MgNi4O8 in R-3m, (0001)-oriented surface by band alignment (HSE06, as a correction to r2SCAN+U+rVV10) (remark: about 0.6 eV less on a face of like energy; a learned potential puts a cut that couldn't be used 0.11 J/m² lower) → minimum band offset relative to silicon (HSE06) -0.23 eV